Compound	Space group	Case	Theory	Remark	Result
Ti4TaNb2Al9	Pmmm	neutral antisite tantalum on the niobium sublattice (Ta(Nb)) (site 1 of 2), 32-atom cell	GGA-PBE	-	electronic density of states near the Fermi level (within about 0.4 eV) 0.602 states/eV per atom
HfZrV2S8	C2/m	-	GGA-PBE	-	electronic density of states near the Fermi level (within about 0.4 eV) 0.491 states/eV per atom; near-E_F spin polarization 67.53 %; largest local magnetic moment (spin contribution) 0.963 Bohr magnetons
TaMoSe3Te	P3m1	iodine substitutional on tellurium (I(Te)), 1 in 4	GGA-PBE	-	electronic density of states near the Fermi level (within about 0.4 eV) 0.312 states/eV per atom
PdFe	R-3m	manganese substitutional on iron (Mn(Fe)), 25% Mn	GGA-PBEsol	-	electronic density of states near the Fermi level (within about 0.4 eV) 1.008 states/eV per atom; near-E_F spin polarization -53.28 %; total spin moment per cell 13.48 Bohr magnetons; largest local magnetic moment (spin contribution) 3.393 Bohr magnetons
LaPt5	P6/mmm	-	r2SCAN+SOC	-	electronic density of states near the Fermi level (within about 0.4 eV) 0.618 states/eV per atom
ZrTiSi2	Pmc21	-	GGA-PBE	-	electronic density of states near the Fermi level (within about 0.4 eV) 0.387 states/eV per atom
RuO2 (ruthenium dioxide)	I41/amd	-	DFT-LDA	-	electronic density of states near the Fermi level (within about 0.4 eV) 0.676 states/eV per atom
rutile-type chromium dioxide	-	neutral chromium vacancy defect (Vac(Cr)), 24-atom cell	GGA-PBEsol	-	electronic density of states near the Fermi level (within about 0.4 eV) 0.379 states/eV per atom; near-E_F spin polarization 77.49 %; total spin moment per cell 9.999 Bohr magnetons; largest local magnetic moment (spin contribution) 1.453 Bohr magnetons
TaNbMo2As8	Cm	-	r2SCAN meta-GGA	-	electronic density of states near the Fermi level (within about 0.4 eV) 0.299 states/eV per atom
AgPdAl2	Fm-3m	-	revPBE	-	electronic density of states near the Fermi level (within about 0.4 eV) 0.216 states/eV per atom
Cr2AlB2	Cmmm	Cd substituting for Al, 1 in 5	DFT-LDA	-	electronic density of states near the Fermi level (within about 0.4 eV) 0.602 states/eV per atom
InAl2BSb4	R3m	Si substituting for B, 1 in 4	GGA-PBEsol	-	electronic density of states near the Fermi level (within about 0.4 eV) 0.116 states/eV per atom
VSnSe4	-	sheet	GGA-PBE	doubtful: the average over energy may be far from the value at the Fermi level itself, and can even change the other way	electronic density of states near the Fermi level (within about 0.4 eV) 0.491 states/eV per atom
Co2NiSi6	P-3m1	-	DFT-LDA	-	electronic density of states near the Fermi level (within about 0.4 eV) 0.241 states/eV per atom
WNbS3Te	P3m1	neutral tungsten vacancy defect (Vac(W)), 24-atom cell	DFT-LDA	doubtful	electronic density of states near the Fermi level (within about 0.4 eV) 0.822 states/eV per atom
Cd2SSe	R-3m	-	r2SCAN meta-GGA	-	electronic density of states near the Fermi level (within about 0.4 eV) 0.168 states/eV per atom
CSi3	P-4m2	-	vdW-DF-cx	-	electronic density of states near the Fermi level (within about 0.4 eV) 0.123 states/eV per atom
ZrTiAl2Sb2	F222	arsenic substitutional on antimony (As(Sb)), 25% As	GGA-PBEsol	-	electronic density of states near the Fermi level (within about 0.4 eV) 0.468 states/eV per atom
SrPd2Ge2	I4/mmm	arsenic substitutional on germanium (As(Ge)), 1 in 10	r2SCAN meta-GGA	-	electronic density of states near the Fermi level (within about 0.4 eV) 0.507 states/eV per atom
TaMoS2Te2	P-6m2	-	r2SCAN meta-GGA	-	electronic density of states near the Fermi level (within about 0.4 eV) 0.542 states/eV per atom
B2 TiRu	Pm-3m	-	GGA-PBEsol	-	electronic density of states near the Fermi level (within about 0.4 eV) 0.292 states/eV per atom; isotropically averaged Drude plasma energy 4.985 eV; bulk resistivity × MFP, directional mean 14.45 10⁻¹⁶ Ω m²
CuSn3O4	P4mm	-	DFT-LDA	-	electronic density of states near the Fermi level (within about 0.4 eV) 0.212 states/eV per atom
Na3N (sodium nitride)	P6/mmm	oxygen substitutional on nitrogen (O(N)), 8.33% O	GGA-PBEsol	-	electronic density of states near the Fermi level (within about 0.4 eV) 0.091 states/eV per atom
β-molybdenum ditelluride	-	indium substitutional on molybdenum (In(Mo)) (site 1 of 2), 12.5% In	PBE+D3(BJ)	-	electronic density of states near the Fermi level (within about 0.4 eV) 0.414 states/eV per atom